DFT results

Q: What does SevenNet-0 (machine-learned potential) give for TiNiSi2 (Pmn21)?
A: The E_f is -0.59 eV atom⁻¹.

Q: What does r2SCAN give for Cs2CuSbCl6 (Fm-3m)?
A: The average volume per atom is 28.0 A^3/atom.

Q: What does HSE06 give for AgGaTe2 (I-42d) (+1% uniaxial strain along [110], other dimensions held)?
A: The mean NN distance is 2.686 angstrom, the shortest Te nearest-neighbour distance is 2.647 angstrom and the longest center-to-vertex distance in the Te coordination polyhedron is 2.813 angstrom.

Q: What does HSE06 give for B2 NiMn (#221) (under biaxial strain of +1% in the (001) plane)?
A: The net spin moment is 2.50 Bohr magnetons per atom.

Task: estimate the HSE12s+SOC result for Au5Al3 (Cmmm) (on the lattice of Pt5Al3).
Answer: near-Fermi-level density of states (DOS, window half-width ≈ 0.2 eV) 0.203 states/eV per atom

Q: What does HSE06 give for Sc6WO12 (R-3) (at 1.5 GPa)?
A: The calculated energy band gap is 4.20 eV.

Q: What does r2SCAN give for pyrochlore Y₂V₂O₇ (pressurized to 4.5 GPa) (remark: doubtful)?
A: The near-Fermi-level density of states (DOS, window half-width ≈ 0.4 eV) is 0.244 states/eV per atom.

Q: What does PBEsol+DMFT give for VMo₂O₈ (#12) (at the lattice parameters of TaMo₂O₈)?
A: The max. long-lived d moment (PM state) is 0.836 μ_B, the max. d-shell μ_inst is 1.552 μ_B and the quasiparticle mass renormalization is 2.601.

Q: What does PBEsol give for Pb₃Bi₄ (#215) (pressurized to 2 GPa)?
A: The near-Fermi-level density of states (DOS, window half-width ≈ 0.2 eV) is 0.485 states/eV per atom.

Q: What does PBEsol give for Sc3Ga (Pm-3m)?
A: The unit cell dimension a is 4.321 angstrom, the volumetric mass density is 4.210 g cm⁻³ and the mean NN distance is 3.056 angstrom.

Q: What does r2SCAN give for Sc₂NiGaO₆ (#146) (at the lattice parameters of Sc₂NiAlO₆)?
A: The mean NN distance is 1.945 angstrom and the mean distance between the gallium site and the 6 closest atoms is 1.972 angstrom.

Q: What does vdW-DF-cx give for Ag₇Cu (#123) (remark: doubtful: it includes the strain energy of another functional's geometry)?
A: The E_f is 0.03 eV atom⁻¹.